formula; system; functional; remark; frequency up to which the spectral thermal conductivity integrates to 50% of κ_lat [THz]; Λ_ph at 50% cumulative κ_ph [nm]
GaP; tungsten atom occupying a gallium lattice site, charge -1, no free-carrier scattering, 1e20 defects/cm³, 300 K, relaxation-time approximation; HSE06 (partly with r²SCAN force constants) + T-matrix and Boltzmann transport; "the same calculation in r2SCAN missed its lab check on dopants that give free carriers; the defect's scattering is probably a little low; from a small supercell, whose images affect the defect strongly"; 1.6; 410